HfN (hafnium mononitride) (space group #225), free-standing (100) slab, 0.68 nm thick,, number of atomic layers: 3, T: 300 K, transport axis: [001] by DFT-r2SCAN (remark: not checked against measurements) → ballistic conductance per width (Fermi level shifted by -0.2 eV) 6.10 G₀/nm, ballistic conductance per width (Fermi level shifted by -0.1 eV) 6.47 G₀/nm, ballistic conductance per width (Fermi level shifted by +0.1 eV) 8.32 G₀/nm, ballistic conductance per width (Fermi level shifted by +0.2 eV) 8.48 G₀/nm
bond-breaking step HCOOH* → CHOH* + oxygen adatom on rhodium (211) with a preadsorbed CH2CHCH2 density of 2.8 nm⁻², surface cell area 1.07 nm² by harmonic transition-state theory on optB88-vdW//rev-vdW-DF2 (remark: the same calculation in rev-vdW-DF2 missed its lab check on clean surfaces' barriers; the layer rearranges into a higher form than its reference, and a lower one may exist; the barrier may be too high, as the path starts above the reactants' lowest state) → log10 of the backward rate constant in s⁻¹ (300 °C, per site at unit coverages) 4.5
LaAlO3 with an amorphous structure, reaction Al-O + H2 → Al-H + H-O of one molecule with one Al-O bond, for cleavage of one typical Al–O bond of length 1.81 Å, Al center bound to 5 O, departing O bound to 2 Al and 1 La, angles at O of 114° and 125° to the bond by PBE0-D3(BJ) on r²SCAN+rVV10 geometries (remark: a learned potential made the glass) → calculated gap of the cell at Γ (before the molecule comes) 6.04 eV, calculated gap of the cell at Γ (with the molecule beside it, before it reacts) 6.08 eV
CH2NCH2(ads) → CH2NCH(ads) + H(ads) on Al/Cu-terminated η2-CuAl(001) in the b < c < a axis setting by optB88-vdW//rev-vdW-DF2 (remark: not checked against measurements) → reaction energy (each species adsorbed separately) 0.43 eV
rearranged a-Si3N4 slab with NH2 and NH species, one impact of a neutral 25 eV He atom, impacting along the normal, in-plane distances 1.12 Å from N (4.2 Å below the top) and 0.41 Å from Si (5.2 Å below the top), at 0 K, when the force on the projectile peaks by PBEsol on r²SCAN geometries (remark: not checked against measurements; the pseudopotentials make the closest collision's repulsion too low; one trajectory, not a mean; a learned potential made the glass) → potential energy (relative to the slab at rest and the projectile far away) 13.83 eV
amorphous indium zinc oxide with an atomic In:Zn ratio of 1:3, Zn atom (bonded to 5 O; 3.82 Å from the defect) at an O vacancy holding one H (charge -1; as H on metal; the missing O was bonded to 1 In and 3 Zn; nearest metals Zn at 1.9 Å, Zn at 2.0 Å, Zn at 2.1 Å, In at 2.2 Å and Zn at 3.1 Å) by DFT-r2SCAN (remark: such values missed their lab check; a learned potential made the glass; it may ionize in a larger cell; metals trap two of the electrons, and in HSE06 such forms are almost never as stable as charge +1) → quadrupole coupling C_Q of ⁶⁷Zn 24.9 MHz, field-gradient asymmetry η 0.45
silicon-rich hydrogenated amorphous silicon nitride (SiN:H) with 13% H (modelled as Si52N56H16), reaction Si-Si + NH3 → Si-NH2 + H-Si of one molecule with one Si-Si bond, at one 2.34 Å bond picked as typical, with the attacked Si bonded to 3 N and 1 Si, and the leaving Si to 2 N and 2 Si at angles of 98°, 118° and 121° to the bond, in the product by r²SCAN+rVV10 (remark: the glass is a bond-switching model; other bonds change too) → Bader charge of the attacked Si 3.10 e, Bader charge of the leaving Si 2.44 e, Bader charge of the molecule's N -1.72 e, Bader charge of the transferred H -0.69 e
bare Ag(111) substrate, ordered monolayer of the carboxylic acid C7HF5O2 (R-COOH → RCOO* + ½ H2, R = pentafluorophenyl), coverage 2.78 molecules nm⁻², 1 per surface cell by rev-vdW-DF2 (remark: this kind of calculation missed its lab check; such changes were mostly too negative) → change in work function on coating 0.72 eV
wurtzite GaN (space group P63mc), P on N's site next to interstitial F, charge +1, Cs symmetry, local vibrational mode: the 2nd highest of 4, mainly a stretch of Ga-P, in a phonon gap by DFT-r2SCAN (remark: its lab check passed, but had no case like this) → harmonic wavenumber 485 cm-1
clean anatase TiO2 (101) slab, reaction Ti* + 4 CH3COOH(g) → Ti vacancy holding 4 H + Ti(CH3COO)4(g) at a top Ti atom (originally bonded to 5 O), 1.55 nm² surface cell by RPBE//r²SCAN+rVV10 (remark: r2SCAN+rVV10 missed its lab check on which materials etch; the last uptake includes an O atom's return to its site) → overall reaction energy per atom removed 0.07 eV
the reaction 1/2 [ScCl3]2(g) + 4 SiH3N(CH3)2(g) → ScSi(s) + 4 CH3NCH2(g) + 3 SiH3Cl(g) + 7/2 H2(g) by rev-vdW-DF2 (remark: this method missed its lab check, putting depositions too far uphill) → electronic reaction energy 7.06 eV, reaction free energy with each gas at 1 bar (200 °C) 2.57 eV, reaction free energy with each gas at 1 bar (300 °C) 1.80 eV, reaction free energy with each gas at 1 bar (400 °C) 1.03 eV
first TS of the aqueous Zr(OH)2F-OZr(OH)3 + H3PO4 reaction (Zr-O bond breaking, cluster model of ZrO2), 3 further explicit waters, etchant at 1 mol/L, a path on which the metal first binds the new group; at this point: Zr-O forms by B3LYP-D4/C-PCM → Zr-O distance (bond to the leaving group) 1.980 Å, magnitude of the imaginary frequency 89 cm-1, Zr-O distance (forming bond) 3.046 Å, angle between the forming bond and the bond to the leaving group 73 degrees
WS2, recoiling S atom, 2H polytype, bonded to 3 W, 150-atom cell at 0 K, at r2SCAN+rVV10's lattice, kicked about 3° off [10-10], 65° from pointing at a bonded neighbour, on a line that passes 1.4 Å from the W atom 3.7 Å ahead, one trajectory after a recoil of 24.8 eV by r²SCAN molecular dynamics (remark: may be off, as a trajectory didn't conserve energy well) → distance of the struck atom from its site (at 39.51 fs) 3.34 Å, distance of the struck atom from its site (at 59.72 fs) 4.32 Å, distance of the struck atom from its site (at 88.88 fs) 5.33 Å, distance of the struck atom from its site (at 132.43 fs) 5.81 Å, distance of the struck atom from its site (at 197.79 fs) 6.14 Å, distance of the struck atom from its site (at 295.59 fs) 5.50 Å
Ti2CN (space group #141), vacancy-mediated migration of Ge, ordered compound, not a random alloy, X_Ti–V_Ti pair (X = migrating atom) by PBEsol on r²SCAN geometries (remark: not checked against measurements; activation energies built on it missed their lab check) → migration barrier (in all three dimensions) 4.10 eV, top of the highest hop in which the guest moves (above the lowest guest-vacancy pair) 1.80 eV
surface-fluorinated β-Ga2O3(010), 11.6 F nm⁻², ligand transfer F* + AlCl(CH3)2 → Cl* + AlF(CH3)2, which hands Cl to a top Ga atom (originally bonded to 3 F and 2 O; already with 1 Cl in place of as many F), 1.37 nm² surface cell by HSE06-D3(BJ)//r²SCAN+rVV10 (remark: not checked against measurements; the surface is metastable, as it has a lower form) → energy of the most strongly bound state found (relative to the separated reactants) -2.81 eV
amorphous In-Ga oxide (In:Ga = 1:2), Ga atom (with a share of the trapped electrons; neighbours O at 1.89, 1.93 and 1.95 Å; nearest metal In at 2.71 Å; 1.59 Å from the defect) at an O vacancy (charge 0; the missing O was bonded to 1 In and 2 Ga; nearest metals Ga at 1.6 Å, In at 1.7 Å, Ga at 1.9 Å, Ga at 3.0 Å and Ga at 3.4 Å) by LAK ΔSCF on r²SCAN geometries (remark: not checked against measurements; a learned potential made the glass) → core-level Ga 2p binding-energy shift (relative to its element's mean in the defect-free film) -0.43 eV
GeSe with an amorphous structure, reaction Ge-Se + CH3OH → Ge-OCH3 + H-Se of one molecule with one Ge-Se bond, at one 2.58 Å bond picked as typical, with the attacked Ge bonded to 2 Se and 1 Ge, and the leaving Se to 3 Ge at angles of 92° and 93° to the bond by PBE0-D3(BJ) on r²SCAN+rVV10 geometries (remark: the same calculation in r2SCAN+rVV10 missed its lab check on reaction energies; a learned potential made the glass; other bonds change too; includes a lasting rearrangement of the glass) → reaction energy (from the free gas and the empty glass, negative if favourable) 1.95 eV
Si–O bond cleavage in Si(OH)3-OSiH3 (a cluster model of SiO2) by HF2⁻ in aqueous solution, 4 additional explicit water molecules, 1 M etchant, associative mechanism by ωB97M-V/SMD//B3LYP-D4 (remark: this method missed its lab check) → electronic energy of the intermediate relative to the separated reactants (adduct) -43.4 kJ/mol
the reaction SiH2I2* → SiH2I* + I* on Mo/Si-terminated tetragonal MoSi2(110) by harmonic transition-state theory on rev-vdW-DF2 (remark: this method missed its lab check on barriers; it probably has a faster way to split; further bonds break past the saddle) → log10 of the forward rate constant in s⁻¹ (200 °C) 10.6, log10 of the forward rate constant in s⁻¹ (300 °C) 11.0, log10 of the forward rate constant in s⁻¹ (400 °C) 11.2, log10 of the backward rate constant in s⁻¹ (300 °C, per site at unit coverages) 10.8, log10 of the reaction probability per collision from the gas (300 °C) 0.0
Ti-doped monoclinic Hf0.75Zr0.25O2 (P21/c) with 6.25% of cation sites substituted, 0 GPa, Hf23Zr7Ti2O64 quasirandom supercell, single configuration by r²SCAN+rVV10 (remark: not checked against measurements) → energy relative to the polar Pca21 phase -45.9 meV per formula unit
Si (silicon) (space group #227), Se substituting for Si at the 90° Shockley partial, Burgers vector 1/6⟨112⟩, line along ⟨110⟩, glide plane (111), core structure: glide set, with the single-period reconstruction, one defect per 15.4 Å of line by DFT-r2SCAN → distance from Se to its nearest atom (at the core, charge 0) 2.42 Å, Löwdin charge of Se (at the core, charge 0) 0.03 e, distance of its best site from the core's centre (charge 0) 1.5 Å, excess Voronoi volume of its best site in the clean core (charge 0) -1.2 %
rutile stannic oxide, complex of Sn-site Zn and H in an interstitial position (Zn_Sn–H_i), charge 0, spin 1/2, about C1 symmetry, nucleus: O with 2 Sn at 2.15 to 2.16 Å and 1 Zn at 2.35 Å, with the most spin by DFT-HSE06 → isotropic ¹⁷O hyperfine coupling a -50.6 MHz, axial ¹⁷O hyperfine coupling b (A∥ = a + 2b) -134 MHz, quadrupole coupling eQVzz/h of ¹⁷O -14.1 MHz, field-gradient asymmetry η 0.41, net spin on the atom (in its Voronoi cell) 0.925 electrons, net s spin on the atom (in its PAW sphere) 0.013 electrons
Ge(111):H with one H per top Ge, etch step (*Ge)SiBr3 + Br(g) → *Ge• + SiBr4(g) (Br• breaking the last Si-Ge back bond, from the Si side), 1.25 nm² surface cell by RPBE//r²SCAN+rVV10 (remark: r2SCAN+rVV10 missed its lab check on barriers; a barrierless path may exist; its electronic state is in doubt; semilocal DFT tends to lower or remove radicals' barriers; without the halogen atom's spin-orbit coupling) → transition-state energy (relative to the separated reactants) -0.01 eV
Ni2Al3 (space group P-3m1), Ag migration by the vacancy mechanism, on Al's site, paired with a vacancy of Al by optB86b-vdW on r²SCAN geometries (remark: the same calculation in r2SCAN missed its lab check; an upper bound) → activation energy of diffusion at a fixed vacancy concentration 0.62 eV
bixbyite indium sesquioxide, complex of In-site Hf and an O vacancy defect (Hf_In–Vac_O), indium site having 6 oxygen neighbours, mean distance 2.19 Å, excess of spin-up over spin-down worth 0 μB at charge +3 and 1 μB at charge +2 by DFT-r2SCAN (remark: the pair isn't bound at some charges; the host also self-traps holes; from an extrapolated curve; such barriers missed their lab check, and real ones can be far lower) → Marcus capture barrier (hole capture at charge +2) 0.49 eV
Si0.5Ge0.5(100)-(2×1) with one H on each dimer atom, then O added at 0.8 per nm², recoil ejection of SiO from the surface, single trajectory, E_recoil = 10.31 eV, SiO with its bridging ligands kicked collectively along the outward normal, 3 Si–Ge + 1 O–Si bonds to the surface, Si depth 2.83 Å below the top atom, cell area 1.22 nm², 0 K by r²SCAN molecular dynamics → magnetic moment within the SiO's atomic spheres (at 8.09 fs) 0.00 μB, magnetic moment within the SiO's atomic spheres (at 16.82 fs) 0.00 μB, magnetic moment within the SiO's atomic spheres (at 27.3 fs) 0.04 μB, magnetic moment within the SiO's atomic spheres (at 40.8 fs) 0.04 μB, magnetic moment within the SiO's atomic spheres (at 54.3 fs) 0.11 μB, magnetic moment within the SiO's atomic spheres (at 70.8 fs) 0.27 μB
freestanding (011)-oriented ZrO2 thin film 8 cation layers thick, cut from the ferroelectric orthorhombic Pca2_1 phase, polar axis along c, 1 O replaced by NH on each surface per 38 Å² cell by r²SCAN+rVV10 (remark: not checked against measurements; includes the effect of the field from its faces' net charge; the bare film is only metastable; it may have no barrier to the lower form; only metastable) → energy change from the bare film (per O replaced by NH, taking up NH3 and giving off H2O, negative if favorable) 1.105 eV
otherwise clean (11-20)-oriented InN surface, reaction NH2* → NH* + H* (decomposition of an adsorbed fragment; the group's H moves to a surface N atom that is three or more bonds from its site, and its N atom bonds to a surface In atom that is two bonds from its site) at two bonded surface atoms (In-NH2 and N-H), 1.40 nm² surface cell by rev-vdW-DF2//r²SCAN+rVV10 (remark: not checked against measurements) → reaction energy 0.74 eV, reaction energy (to the product, at the best site found) 0.22 eV
MFM capacitor at V = 0 (film: Pca21 HfO2 (001), both electrodes: Ta (110)), film thickness 8 cation planes, BCC Ta electrodes strained to the film, sharp interfaces, single domain, cubic fluorite reference for P by PBEsol on r²SCAN+rVV10 geometries (remark: the same calculation in r2SCAN+rVV10 missed its lab check; includes any change in the interface's bonding) → change in the electron barrier on polarization switching (pointing away from the electrode minus toward it) -0.66 eV
CdTe (cadmium telluride), Te-site As (As_Te), spin state with total moment 1 μB for defect charge 0 and 0 μB for defect charge -1 by HISS (remark: one charge is never the lowest (negative U); such values missed their lab check) → vertical emission energy if radiative (electron capture at charge 0) 1.05 eV, vertical photoionization energy (hole release from charge 0) 0.80 eV
As2Se3 with an amorphous structure, reaction As-As + HF → As-F + H-As of one molecule with one As-As bond, site-averaged over 3 representative bonds by PBE0-D3(BJ) on r²SCAN+rVV10 geometries (remark: barely checked against measurements; a learned potential made the glass; probably about 0.2 eV too low, to judge by coupled cluster on molecules; at some sites a higher saddle may lie on the way) → transition-state energy (relative to the free gas and the empty glass) 1.66 eV, activation barrier (from the molecule's lowest state beside the bond) 1.86 eV
amorphous In-Ga-Zn oxide (In:Ga:Zn = 3:1:1), O atom (bonded to 1 In, 1 Ga and 1 Zn; 2.36 Å from the defect) at interstitial H (charge -1; as a hydroxyl; nearest metals Ga at 2.5 Å, In at 2.6 Å, In at 2.7 Å, Zn at 2.8 Å and In at 2.8 Å) by DFT-r2SCAN (remark: not checked against measurements; a learned potential made the glass; it may ionize in a larger cell; metals trap two of the electrons, and in HSE06 such forms are almost never as stable as charge +1; without the cell's charged background, about 0.2 eV higher per unit of positive charge; with the core hole its sign may differ) → initial-state O 1s binding-energy shift (relative to its element's mean in the defect-free film) -0.06 eV, initial-state O 1s binding-energy shift (relative to the same atom without the defect) -0.08 eV